With rev-vdW-DF2//r²SCAN+rVV10, we obtain for the etch step (*N)3Si(NH2) + HF(g) → (*N)3SiF + NH3(g) (HF replacing NH2, with a neighbouring group of the surface as the proton's relay) on amorphous Si3N4 with 4.3 NH2 and 4.3 NH per nm² (at the Si that starts bonded to N at 1.73, N at 1.73, N at 1.79 and N at 1.79 Å, whose 1.73 Å bond breaks, 1.16 nm² cell) (remark: not checked against measurements; one patch of a glass that a learned potential made; one site of one small amorphous model; the surface is metastable, as it has a lower form) an initial-state adsorption energy Ead (negative for binding) of -0.97 eV.